First-principles data

PET-OMAD-S (machine-learned potential) gives Nb5Al2C3 (#166) a shear modulus (Hill average) of 110.6 GPa, a Young's modulus (Hill average) of 273.4 GPa, an elastic constant C11 of 299.2 GPa, an elastic constant C12 of 87.24 GPa, an elastic constant C13 of 120.6 GPa and an elastic constant C33 of 301.8 GPa.
SevenNet-0+D3(BJ) (machine-learned potential) predicts that Bi3As5O12 (P1) has a shear modulus (Hill average) of 8.92 GPa, a Young's modulus (Hill average) of 23.44 GPa and a Poisson's ratio (Hill average) of 0.314.
PET-OMat-S (machine-learned potential) predicts that CdHgZnTe3 (#156) has a shear modulus (Hill average) of 15.19 GPa, a Young's modulus (Hill average) of 39.92 GPa, an elastic constant C11 of 58.63 GPa, an elastic constant C12 of 24.91 GPa, an elastic constant C13 of 22.06 GPa and an elastic constant C33 of 67.48 GPa.
GGA-PBE gives RuSi (#198) (cell parameters taken from CoSi) a shear modulus (Hill average) of 193.6 GPa, a Young's modulus (Hill average) of 516.8 GPa, an elastic constant C11 of 765.0 GPa, an elastic constant C12 of 400.6 GPa and an elastic constant C44 of 201.6 GPa.